## tetragonal HfAu (space group #129)
phonons alone in r2SCAN, at 300 K results
electron mean free path λ at room temperature (r2SCAN): 9.6 nm

## hexagonal Th$_3$RuAl$_3$Si$_2$ (space group #189)
phonons alone in r2SCAN, at 300 K results
electron mean free path λ at room temperature (r2SCAN): 4.6 nm

## hexagonal Lu$_3$Ru$_3$GeAs$_2$ (space group #189)
phonons alone in r2SCAN, at 300 K results
electron mean free path λ at room temperature (r2SCAN): 13.7 nm

## tetragonal YCdSi (space group #139)
phonons alone in r2SCAN, at 300 K results
electron mean free path λ at room temperature (r2SCAN): 14.7 nm

## rhombohedral PdRhO$_2$ (space group #166)
phonons alone in r2SCAN, at 300 K results
electron mean free path λ at room temperature (r2SCAN): 19.4 nm

## LiRhH2 (space group R-3m)
phonons alone in r2SCAN, at 300 K results
electron mean free path λ at room temperature (r2SCAN): 7.7 nm

## rhombohedral Ca$_2$YAs$_2$ (space group #166)
phonons alone in r2SCAN, at 300 K results
electron mean free path λ at room temperature (r2SCAN): 12.2 nm

## tetragonal LaOsGe$_3$ (space group #107)
phonons alone in r2SCAN, at 300 K results
electron mean free path λ at room temperature (r2SCAN): 6.5 nm

## orthorhombic Zr$_3$NiO (space group #63)
phonons alone in r2SCAN, at 300 K results
electron mean free path λ at room temperature (r2SCAN): 2.7 nm

## hexagonal Sc$_2$B$_2$S (space group #187)
phonons alone in r2SCAN, at 300 K results
electron mean free path λ at room temperature (r2SCAN): 8.9 nm

## cubic Li$_2$NiSi (space group #216)
phonons alone in r2SCAN, at 300 K results
electron mean free path λ at room temperature (r2SCAN): 10.0 nm

## cubic Y$_3$AlN (space group #221)
phonons alone in r2SCAN, at 300 K results
electron mean free path λ at room temperature (r2SCAN): 9.1 nm

## tetragonal Pt$_5$SnSi (space group #123)
phonons alone in r2SCAN, at 300 K results
electron mean free path λ at room temperature (r2SCAN): 25.7 nm

## tetragonal MgRhH (space group #123)
phonons alone in r2SCAN, at 300 K results
electron mean free path λ at room temperature (r2SCAN): 23.5 nm

## rhombohedral Be$_2$Zn$_2$P$_3$ (space group #166)
phonons alone in r2SCAN, at 300 K results
electron mean free path λ at room temperature (r2SCAN): 8.4 nm

## tetragonal ZrCuSi$_2$ (space group #129)
phonons alone in r2SCAN, at 300 K results
electron mean free path λ at room temperature (r2SCAN): 7.8 nm